DFT results

crystal & symmetry & system & method & remark & result \\
\hline
Rb2NbCl6 & Fm-3m & Sb substituting for Nb, 1 in 4 & r2SCAN & doubtful: the average over energy may be far from the value at the Fermi level itself, and can even change the other way & mean density of states in a window of roughly ±0.4 eV centred on E$_{F}$ 0.626 states/eV per atom \\
Os$_{4}$YLa & F$\bar{4}$3m & neutral La vacancy (V$_{\mathrm{La}}$), cell size N$_{atoms}$ = 48 & r2SCAN & - & mean density of states in a window of roughly ±0.4 eV centred on E$_{F}$ 1.064 states/eV per atom \\
Al$_{3}$MgBa$_{2}$Ge$_{4}$ & P$\bar{4}$m2 & neutral Ge vacancy (V$_{\mathrm{Ge}}$) (site 2 of 3), cell size N$_{atoms}$ = 30 & SCAN & - & mean density of states in a window of roughly ±0.4 eV centred on E$_{F}$ 0.253 states/eV per atom \\
Cu$_{2}$Ir$_{7}$Y$_{2}$La & C2/m & Sc incorporated on the Y sublattice (Sc$_{\mathrm{Y}}$), 1 out of 6 & PBEsol & - & mean density of states in a window of roughly ±0.4 eV centred on E$_{F}$ 0.724 states/eV per atom \\
Sn$_{3}$CuSr$_{3}$ & P$\bar{1}$ & - & PBEsol & - & mean density of states in a window of roughly ±0.4 eV centred on E$_{F}$ 0.373 states/eV per atom \\
Al$_{3}$CoMg$_{2}$ & P6$_{3}$/mmc & neutral Mg on the Co site (Mg$_{\mathrm{Co}}$), cell size N$_{atoms}$ = 36 & WC & - & mean density of states in a window of roughly ±0.4 eV centred on E$_{F}$ 0.421 states/eV per atom \\
ZnHf$_{3}$O & Cmcm & - & PBEsol & - & mean density of states in a window of roughly ±0.4 eV centred on E$_{F}$ 0.608 states/eV per atom \\
NiBa$_{2}$O$_{4}$ & I4/mmm & K incorporated on the Ba sublattice (K$_{\mathrm{Ba}}$), 10% K-doped & v2-sregTM & - & mean density of states in a window of roughly ±0.4 eV centred on E$_{F}$ 0.809 states/eV per atom; spin polarisation of the electronic states near the Fermi level -32.47 %; total spin magnetic moment of the cell 4.584 Bohr magnetons; highest spin moment of any atom 0.543 Bohr magnetons \\
Pt7Ag5 & P2/m & - & HSE06 & - & mean density of states in a window of roughly ±0.4 eV centred on E$_{F}$ 0.573 states/eV per atom \\
hexagonal SnMn$_{3}$ & - & Zn incorporated on the Sn sublattice (Zn$_{\mathrm{Sn}}$), 1 out of 6 & r2SCAN & - & mean density of states in a window of roughly ±0.4 eV centred on E$_{F}$ 0.755 states/eV per atom; spin polarisation of the electronic states near the Fermi level -51.12 %; total spin magnetic moment of the cell 67.89 Bohr magnetons; highest spin moment of any atom 3.885 Bohr magnetons \\
Sn$_{5}$Te$_{6}$ & C2/m & P incorporated on the Te sublattice (P$_{\mathrm{Te}}$) (site 1 of 2), 1 out of 18 & PBEsol & - & mean density of states in a window of roughly ±0.4 eV centred on E$_{F}$ 0.487 states/eV per atom \\
Ni13Al3 & Amm2 & Zn substituting for Al (next to 2 Al and 10 Ni), 1 in 6 & r2SCAN & - & mean density of states in a window of roughly ±0.4 eV centred on E$_{F}$ 1.031 states/eV per atom; spin polarisation of the electronic states near the Fermi level -55.92 %; total spin magnetic moment of the cell 12.29 Bohr magnetons; highest spin moment of any atom 0.592 Bohr magnetons \\
Al$_{8}$Mn$_{5}$ & R3m & Fe incorporated on the Al sublattice (Fe$_{\mathrm{Al}}$) (next to 9 Al and 3 Mn), 1 out of 16 & HLE17 & doubtful & mean density of states in a window of roughly ±0.4 eV centred on E$_{F}$ 0.537 states/eV per atom; spin polarisation of the electronic states near the Fermi level -38.46 %; total spin magnetic moment of the cell 22.16 Bohr magnetons; highest spin moment of any atom 3.091 Bohr magnetons \\
CuRuSr$_{2}$O$_{6}$ & R3 & - & r2SCAN & doubtful: the cell isn't fully relaxed & mean density of states in a window of roughly ±0.4 eV centred on E$_{F}$ 0.420 states/eV per atom; spin polarisation of the electronic states near the Fermi level 37.10 %; highest spin moment of any atom 1.711 Bohr magnetons \\
Y$_{6}$SbTe$_{3}$S$_{2}$ & C2/m & neutral Te vacancy (V$_{\mathrm{Te}}$) (site 1 of 2), cell size N$_{atoms}$ = 36 & PBEsol & - & mean density of states in a window of roughly ±0.4 eV centred on E$_{F}$ 0.450 states/eV per atom \\
CsCl-type CoSi & - & Cu incorporated on the Co sublattice (Cu$_{\mathrm{Co}}$), 1 out of 16 & MS-B86bl & - & mean density of states in a window of roughly ±0.4 eV centred on E$_{F}$ 0.495 states/eV per atom; spin polarisation of the electronic states near the Fermi level -57.65 %; total spin magnetic moment of the cell 12.64 Bohr magnetons; highest spin moment of any atom 0.929 Bohr magnetons \\